First-principles data

Within a calculation of effective masses (r2SCAN on HSE06's structure, without spin-orbit coupling), GaSiS (space group R-3m) (remark: or more) is found to have an effective hole mass mh* along the direction of largest mass of 50 m_e.